Calculations on the reaction H2* → 2 H* on N-terminated ε-TaN(10-11) with harmonic transition-state theory on rev-vdW-DF2 (remark: this method missed its lab check on barriers; it probably has a faster way to split; no saddle, as the path falls straight to the products; a reactant or product has no intact minimum) yield a common logarithm of the rate constant of the back reaction in s⁻¹ per site, at 300 °C and unit coverages of 2.1.

With harmonic transition-state theory on optB88-vdW//rev-vdW-DF2, we obtain for decomposition of surface-bound BBB to B2* and B* on Ru/Si-terminated CsCl-type RuSi (110) (remark: the same calculation in rev-vdW-DF2 missed its lab check on barriers; the saddle has no imaginary mode on a rigid slab; the surface itself rearranges) a common logarithm of the rate constant of the back reaction in s⁻¹ per site, at 300 °C and unit coverages of 8.6.

With harmonic transition-state theory on rev-vdW-DF2, we obtain for the reaction cyclo[CH(SiI3)CHCHCHCH]* → (Cp)* + SiI3* on Si-terminated C54-TiSi2(111) (remark: this method missed its lab check on barriers; the surface itself rearranges; a lower path, on which other bonds change too, may exist) a common logarithm of the rate constant of the back reaction in s⁻¹ per site, at 300 °C and unit coverages of -2.0.

Calculations on surface decomposition of SiBrI* to SiBr* + I* on the Si termination of TaSi<sub>2</sub>(10-12) with harmonic transition-state theory on rev-vdW-DF2 (remark: this method missed its lab check on barriers; the surface itself rearranges) yield a common logarithm of the rate constant of the back reaction in s⁻¹ per site, at 300 °C and unit coverages of 4.4.